Within LAK on r2SCAN geometries, an O atom (bonded to 1 In, 2 Ga and 1 Zn; 2.80 Å from the defect) at an O vacancy (charge 0; the missing O was bonded to 2 In, 1 Ga and 1 Zn; nearest metals Ga at 1.4 Å, In at 2.0 Å, In at 2.2 Å, Zn at 2.6 Å and Ga at 3.2 Å) in In-Ga-Zn oxide (amorphous, 3:1:1 metal atomic ratio) (remark: such values missed their lab check; a learned potential made the glass; it may ionize in a larger cell) is found to have a quadrupole coupling C_Q of ¹⁷O of -3.87 MHz.
Within r2SCAN meta-GGA, V_Si near the interface of ZrO2/SiO2 on Si(001) (7.2 Å from interface 1 into the Si, upper (001) Si face in contact with SiO2, 4×Si bonds at the site, E_F at Si valence-band top, chemical potential from Si) (remark: one site in one model; a nearby site is lower; a lower state of another sort isn't counted; not checked against measurements) is found to have a formation energy (charge +2) of 4.15 eV, a formation energy (charge +1) of 3.87 eV and a formation energy (charge 0) of 3.96 eV.
Within r2SCAN on r2SCAN+rVV10 geometries, one NO molecule in phosphosilicate glass (P/Si molar ratio 0.125, simulated as Si32P4O74) (at one cell's bottleneck, in a ring of 6 Si, 2 P and 8 O atoms, centred 1.5 Å from the nearest atom of the undisturbed glass, closest contact N to O 2.16 Å) (remark: not checked against measurements; the glass is a bond-switching model; the search can miss sites where the gas takes an electron or reacts) is found to have a barrier to permeation (highest point of the easiest path through the glass, relative to the free gas) of 1.05 eV and a barrier to diffusion (highest point of the easiest path through the glass, relative to the lowest site) of 1.14 eV.
A loss peak (mostly the antisymmetric C-H stretch of CH3 bonded to N; the higher in wavenumber of 2 such) in the infrared difference spectrum (after less before, reacting groups only, field normal to the surface, 20 cm-1 line width) of the step O-Hf(C5H5)(NMe2)(OH)* + H2O → O-Hf(C5H5)(OH)2* + HNMe2 (earlier: HfCp(NMe2)3 binds at O-H and loses NMe2 as HNMe2, then H2O replaces the grafted group's NMe2 with OH, releasing HNMe2) on Q³ α-cristobalite SiO2(101) surface (4.9 SiOH nm⁻²) (1.6 nm² surface cell) was studied in r2SCAN+rVV10 (remark: such values missed their lab check in r2SCAN+rVV10; the product may have lower forms), where its harmonic wavenumber equals 3084 cm-1.
the surface reaction CH3NH2_ads → CH3NH_ads + H_ads on single-crystal Pt(111) was studied in r2SCAN+rVV10//rev-vdW-DF2 (remark: the same calculation in rev-vdW-DF2 missed its lab check), where its activation barrier from the adsorbed reactant equals 1.37 eV and its energy of the transition state relative to the gas-phase reactant equals -0.28 eV.
Within r2SCAN meta-GGA, diffusion of the Ta vacancy along the (0001) twin boundary in WC-type TaN (remark: not checked against measurements) is found to have a segregation energy from the same defect in bulk TaN (negative if bound) of -1.00 eV.
Within HSE06-D3(BJ)//r2SCAN+rVV10, the etch step *Ga + *NH2 + HF(g) → *Ga-F + NH3(g) (HF turning NH2 into NH3; once the site has reacted with 1 HF) on NH2/H-terminated GaN(10-10) (one NH2 per surface Ga, one H per surface N) (cell area 0.99 nm²) is found to have a calculated gap of the thin slab with its surface states (before the step) of 3.59 eV, a highest occupied level of the slab (before the step, relative to vacuum) of -6.04 eV, a lowest unoccupied level of the slab (before the step, relative to vacuum) of -2.45 eV, a calculated gap of the thin slab with its surface states (after the step, with any gaseous product gone) of 3.56 eV, a highest occupied level of the slab (after the step, with any gaseous product gone, relative to vacuum) of -6.28 eV and a lowest unoccupied level of the slab (after the step, with any gaseous product gone, relative to vacuum) of -2.72 eV.
Within binary-encounter-Bethe (BEB) theory on Hartree-Fock orbitals with an ωB97M-V threshold, gaseous SiCl(OH)3 (name: chlorotrihydroxysilane) (remark: this method missed its lab check) is found to have a peak total electron-impact ionization cross section of 10.3 Å².
the reaction 1/2 [ScBr3]2(g) + 15/2 SiH2I2(g) → ScSi(s) + 5 SiHI3(g) + 3/2 SiBr2(g) + 5 H2(g) was studied in r2SCAN+rVV10//rev-vdW-DF2 (remark: this method missed its lab check, putting depositions too far uphill), where its electronic reaction energy equals 3.80 eV, its reaction free energy with each gas at 1 bar (200 °C) equals 1.92 eV, its reaction free energy with each gas at 1 bar (300 °C) equals 1.58 eV and its reaction free energy with each gas at 1 bar (400 °C) equals 1.22 eV.
Within ωB97M-V/C-PCM//B3LYP-D4, the aqueous cleavage of the Si-O bond of Si(OH)3-OAl(OH)3⁻ (a cluster model of a silicate of Al) by HF with H3O⁺ (3 further explicit waters, etchant at 1 mol/L, its parts already together, associative path) (remark: this method missed its lab check; the change with temperature is unreliable; the metal has fewer neighbors than in many solids, so may react far more easily than its film; the metal may hold too few waters; forms with a further bridge, which can be much lower, were left out) is found to have a log10 of the Eyring rate per bond in s⁻¹ (80 °C, 1 mol/L of preassociated etchant) of 4.2.
Ni(EtCp)2 adsorbed on Al/Ni-terminated NiAl(110) precovered with 11.0 H per nm² (supercell area of 1.64 nm²) was studied in rev-vdW-DF2, where its net Bader charge on the adsorbate equals 0.14 e, its work function change on adsorption equals -0.81 eV and its highest harmonic wavenumber of the adsorbate equals 3152 cm-1.
Within rev-vdW-DF2//r2SCAN+rVV10, HCl-adsorbed MgO(100) (surface density 8.5 HCl nm⁻², no preadsorbed species) (1.41 nm² supercell) (remark: a rebuilt layer, which a real surface needn't reach) is found to have a shift of the vacuum level from the unmodified surface (against the potential deep in the slab) of 1.75 eV.